At the vdW-DF2 level, Hf(NMe2)4 adsorbed on bare cubic TaN(100), distorted (coverage 0.65 per nm², intact) (remark: may include a relaxation of the slab itself; the thin slab distorts; the surface is metastable, as it has a lower form) shows a shortest Hf(adsorbate)-N(surface) bond length of 2.09 Å.
At the r2SCAN+rVV10 level, Hf(NMe2)4 adsorbed on bare AlN(10-10) (coverage 0.59 per nm², intact) (remark: partly dissociated, with a bond stretched by over 18%) shows a shortest Hf(adsorbate)-N(surface) bond length of 2.24 Å, a shortest N(adsorbate)-Al(surface) bond length of 1.93 Å, a largest Hf-N bond length change, adsorbed minus free molecule of 0.468 Å, a largest C-N bond length change, adsorbed minus free molecule of 0.043 Å and a largest C-H bond length change, adsorbed minus free molecule of -0.020 Å.
At the r2SCAN+rVV10 level, Hf(OiPr)4 adsorbed on β-Si3N4(0001) with 6.0 NH2 and 6.0 NH per nm² (coverage 0.67 per nm², intact) shows a shortest Hf(adsorbate)-N(surface) bond length of 2.40 Å, a shortest hydrogen bond donated by surface N-H groups, H···O distance of 2.02 Å, a largest Hf-O bond length change, adsorbed minus free molecule of 0.061 Å and a largest C-O bond length change, adsorbed minus free molecule of 0.014 Å.
At the r2SCAN+rVV10 level, HfCl₄ on GaN(10-10) with NH₂ on all top Ga sites and H on all top N sites, one per site (coverage 1.01 per nm², intact) shows a shortest Hf(adsorbate)-N(surface) bond length of 2.31 Å, a shortest hydrogen bond donated by surface N-H groups, H···Cl distance of 2.46 Å and a largest Hf-Cl bond length change, adsorbed minus free molecule of 0.147 Å.
At the vdW-DF2 level, Hf(NEtMe)4 adsorbed on bare TiN(100) (coverage 0.56 per nm², intact) shows a shortest Hf(adsorbate)-N(surface) bond length of 2.38 Å.